Computed values

Q: What does rev-vdW-DF2//r²SCAN+rVV10 give for the reaction N-H* + N-Hf(NH2)3* → (N)2Hf(NH2)2* + NH3 (condensation; following N-H* + HfCl4 → N-HfCl3* + HCl and then N-HfCl3* + NH3 → N-HfCl2(NH2)* + HCl and then N-HfCl2(NH2)* + NH3 → N-HfCl(NH2)2* + HCl and then N-HfCl(NH2)2* + NH3 → N-Hf(NH2)3* + HCl; the grafted Hf is bonded to one N and two NH2 of the surface) on β-Si₃N₄(0001) terminated with 6.0 NH₂ and 6.0 NH groups per nm² (1.50 nm² surface cell) (remark: not checked against measurements)?
A: The activation energy is 0.28 eV, the reverse barrier from the adsorbed products is 0.68 eV and the ΔE‡_overall, largest rise from any state to a subsequent one, desorption step included is 0.33 eV.

Task: estimate the ωB97X-D3(BJ) result for gaseous SiH(NiPr2)⁻ (doublet, anion of: (diisopropylamido)hydridosilicon) (remark: more diffuse functions might bind the anion more).
Answer: zero-point energy 5.493 eV

Q: What does r²SCAN+rVV10 give for a free-standing (100) film of 8 cation layers cut from tetragonal (P42/nmc) ZrO2 (indexed on a 3.6 × 3.6 × 5.2 Å cell, 1×2 cell, bare) (remark: not checked against measurements; it may have no barrier to the lower form; only metastable; the k-mesh can miss a band edge)?
A: The EEA from the bulk CB edge on the high-vacuum-level side of the film is 2.51 eV and the EA (bulk band edge, lower-vacuum-level surface) is 2.10 eV.

Task: estimate the optB88-vdW//rev-vdW-DF2 result for the reaction 3 Rh(acac)(CO)2(g) + 8 SiH3Cl(g) → Rh3Si4(s) + 3 CH3CCH(g) + 4 SiCl2(g) + 3 CH2CO(g) + 6 CO(g) + 21/2 H2(g) + 3 H2O(g) (acac: acetylacetonate) (remark: this method missed its lab check, putting depositions too far uphill).
Answer: ΔE_elec of reaction 13.65 eV, Gibbs free energy change at 200 °C for gaseous reactants and products each at 1 bar -0.01 eV, Gibbs free energy change at 300 °C for gaseous reactants and products each at 1 bar -2.58 eV and Gibbs free energy change at 400 °C for gaseous reactants and products each at 1 bar -5.14 eV

Task: estimate the rev-vdW-DF2//r²SCAN+rVV10 result for the reaction OH* + H2 → H* + H2O on TiN(111) with θ(O) = 1 at the next N sites and θ(H) = 1/3 on top of the O (0.93 nm² supercell) (remark: not checked against measurements).
Answer: reaction energy from the separated reactants to the adsorbed products 0.94 eV, energy of the separated products relative to the separated reactants 1.53 eV and desorption energy of the gaseous by-product 0.59 eV

Task: estimate the DFT (LDA) result for layered hexagonal (held flat) AlN with Li on 4.17% of the cation sites and V on 4.17% of the cation sites (stress-free, one quasi-random Al44Li2V2N48 cell) (remark: not checked against measurements).
Answer: a-axis lattice constant 3.278 Å and unit-cell dimension along the c axis 4.113 Å

Task: estimate the ωB97M-V//r²SCAN+rVV10 result for the reaction Hf(hfac)3* + F* + Hhfac(g) → Hf(hfac)4* + HF(g) at a top Hf atom (originally bonded to 6 F) on amorphous HfOF₂ (1.39 nm² surface cell) (remark: not checked against measurements; a state may be metastable; crowded by its periodic images; one site of one small amorphous model).
Answer: ΔE_rxn for the ligand-uptake step 0.60 eV

Q: What does r²SCAN+rVV10 give for an m-HfO₂ (1̄11) slab in vacuum (P21/c, 5 cation layers) (44 Å² surface cell, 1 × (one O swapped for 2 Cl) on each of the top and bottom faces) (remark: not checked against measurements; the k-mesh can miss a band edge)?
A: The electron affinity from the bulk CBM, averaged over both surfaces is 3.50 eV.

Q: What does scalar-relativistic MP2 give for a two-atom system of uncharged Si and Pb in free space (lowest-lying state found, classical elastic scattering, repulsive part of the interaction, vs. relative kinetic energy) (remark: not checked against measurements)?
A: The momentum-transport cross section for collisions at 100 eV is 4.22 Å² and the momentum-transport cross section for collisions at 300 eV is 2.62 Å².

Task: estimate the RPBE on rescaled r²SCAN geometries result for H hopping between interstitial positions in molybdenum monophosphide (space group P6̄m2) (remark: not checked against measurements).
Answer: 3D migration energy barrier Em without zero-point correction 1.62 eV and energy barrier to diffusion in 3D with zero-point vibrational energy from r2SCAN 1.64 eV

Q: What does DFT-r2SCAN give for Mo at the Al position in Y₃Al₅O₁₂ garnet (Wyckoff 16a site, 6-fold coordinated by O, mean neighbour distance 1.92 Å) (remark: the spin is unsure)?
A: The number of unpaired electrons in the +3 charge state is 0.0, the number of unpaired electrons in the +2 charge state is 1, the number of unpaired electrons in the +1 charge state is 2, the number of unpaired electrons in the 0 charge state is 3, the Mo local moment for q = +2 (PAW sphere) is 0.85 μB and the Mo local moment for q = +1 (PAW sphere) is 1.69 μB.

Task: estimate the DFT-r2SCAN result for a Ga atom (bonded to 4 O; 3.78 Å from the defect) at interstitial H (charge -1; as a hydroxyl; nearest metals In at 2.4 Å, Zn at 2.5 Å, Ga at 2.6 Å, Zn at 2.9 Å and In at 3.0 Å) in amorphous InGaZnO₄ (remark: such values missed their lab check; a learned potential made the glass; the structure isn't a minimum in HSE06; it may ionize in a larger cell; metals trap two of the electrons, and in HSE06 such forms are almost never as stable as charge +1).
Answer: ⁷¹Ga quadrupolar coupling constant C_Q 7.4 MHz and ηQ 0.63

Task: estimate the transition-state theory on r²SCAN+rVV10 result for the reaction HfCp(NMe2)3 → Hf(C5H5)(NMe2)2* + NMe2* (HfCp(NMe2)3 = (cyclopentadienyl)tris(dimethylamido)hafnium) at a full inhibitor layer of acetylacetone (enol) (bound by Hacac → C5H7O2* + ½ H2; 2.5 per nm²) on bare (0001) face of ruthenium (1.57 nm² slab cell, gas phase at 10 Pa) (remark: not checked against measurements; an unconfirmed saddle; the inhibitors move aside, over an unknown barrier; with estimated vibrations).
Answer: log₁₀ of the net reaction rate per surface site (s⁻¹) at 150 °C, side reactions ignored -25.6, log₁₀ of the net reaction rate per surface site (s⁻¹) at 250 °C, side reactions ignored -22.1 and log₁₀ of the net reaction rate per surface site (s⁻¹) at 350 °C, side reactions ignored -19.9

Task: estimate the rev-vdW-DF2 on r²SCAN+rVV10 geometries result for the reaction Si-N + NH3 → Si-NH2 + H-N of one molecule with one Si-N bond in hydrogenated amorphous SiCN with 21 atomic percent hydrogen (simulated as Si₄₆N₃₂C₂₆H₂₈) (one representative bond, r = 1.73 Å, attacked atom Si (neighbors H ×1, N ×2, C ×1), leaving atom N (neighbors Si ×3, angles to the bond 123°/126°)) (remark: barely checked against measurements; the glass is a bond-switching model; this glass's gap and easiest reactions may be those of defects; probably about 0.2 eV too low, to judge by coupled cluster on molecules; the attacked bond doesn't fully break).
Answer: transition-state energy relative to the gas-phase molecule and pristine glass 2.87 eV

Q: What does r²SCAN+rVV10 give for the reaction C4H10N* → C4H9N + H* at a full inhibitor layer of butylamine (bound by BuNH2 → C4H10N* + ½ H2; 6.1 per nm²) on bare Cu(111) (1.48 nm² cell) (remark: this method missed its lab check on layers' densities and losses)?
A: The activation barrier is 1.14 eV, the energy of reaction to the adsorbed products is 0.61 eV, the reaction energy after desorption of the gaseous product is 1.55 eV and the desorption energy of the gaseous by-product is 0.94 eV.

Task: estimate the transition-state theory on ωB97M-V//r²SCAN+rVV10 result for the reaction [C4H9O3P]H* + RuCp2 → [C4H9O3P]Ru(C5H5)* + CpH (RuCp2 = bis(cyclopentadienyl)ruthenium) at a full inhibitor layer of butylphosphonic acid (bound by BuPO3H2 + OH* → PC4H10O3* + H2O; 3.4 per nm²), less one molecule per cell, on amorphous SiO₂ with 4.1×10¹⁴ OH/cm² (1.45 nm² slab cell, gas phase at 10 Pa) (remark: not checked against measurements; one patch of a glass that a learned potential made; the slab has a lower form; with estimated vibrations).
Answer: log₁₀ of the net reaction rate per surface site (s⁻¹) at 150 °C, side reactions ignored -17.4, log₁₀ of the net reaction rate per surface site (s⁻¹) at 250 °C, side reactions ignored -14.2 and log₁₀ of the net reaction rate per surface site (s⁻¹) at 350 °C, side reactions ignored -12.0